First-principles data

the reaction Ir(MeCp)* → Ir* + (MeCp)* on Ir(211) by rev-vdW-DF2 (remark: DFT didn't follow the whole path; the saddle is mainly another motion than the bond's breaking) → d(Ir–C) at the transition state for the bond being cleaved 2.17 angstrom, modulus of the imaginary harmonic frequency of the transition structure on a rigid slab 90 cm⁻¹, net adsorbate charge at the transition state from Bader analysis -0.03 e, zero-point energy contribution to the forward activation barrier -0.12 eV